DFT results

| formula | system | method | density ρ [g/cc] |
|---|---|---|---|
| solid Ga(hmds)2(C7H13N)H (C7H13N has SMILES C1CN2CCC1CC2) | molecular crystal, space group P-1, 2 formula units per primitive cell | rev-vdW-DF2 | 1.181 |